Calculated properties

PbCd3SSe3 [Pmm2], neutral Se vacancy (next to 3 Cd and 1 Pb), 32-atom cell / r2SCAN / average outward displacement of the defect's nearest neighbors -0.547 Å / largest displacement of a host atom 0.723 Å
orthorhombic barium metatitanate, Cs on the Ba site (Cs_Ba), 1 in 8 / HSE06 (remark: doubtful: a missing or small moment may come from starting with too little spin, or none) / calculated largest eigenvalue gap in the neighborhood of the Fermi level 3.852 eV / total spin moment per cell 0.000 μB / highest spin moment of any atom 0.000 μB [expt.: undoped BaTiO3 (tetragonal, P4mm): band gap 3.3 eV]
FeGa2Al6 [P-62m, hexagonal] / r2SCAN / V/N 15.4 A^3/atom
ZrTi7C4 [Pm, monoclinic], neutral C vacancy (V_C) (site 1 of 3), 36-atom cell / PBEsol / D(E) averaged from about 0.4 eV below to about 0.4 eV above EF 0.709 states/eV per atom
CsLi2BiBr6 [R-3, rhombohedral], Ge on the Bi site (Ge_Bi), 1 in 4 / ωB97X / calculated occupied-unoccupied gap 5.077 eV / total spin moment per cell 1 μB / highest spin moment of any atom 0.226 μB
pyrite-type ruthenia, Se on the O site (Se_O), 1 in 32 / HLE17 / D(E) averaged from about 0.4 eV below to about 0.4 eV above EF 0.597 states/eV per atom
platinum sesquisulfide [R-3m, rhombohedral], neutral Pt vacancy (V_Pt) (3-fold site), 40-atom cell, Pt-rich / rev-vdW-DF2 (remark: doubtful: it includes the strain energy of another functional's geometry) / E_form 2.27 eV
YB (1 0 0) [Cmcm, orthorhombic], 3.5 Å film / LDA (remark: doubtful: it includes the strain energy of another functional's geometry) / specific surface energy 1.75 J/m²